orthorhombic CuNb2Si2 (Immm, orthorhombic) / PET-OMAD-S (machine-learned potential) / incompressibility 174 GPa
LaRhPdSi2 (I-4m2) / DFT (PBEsol) / incompressibility 134 GPa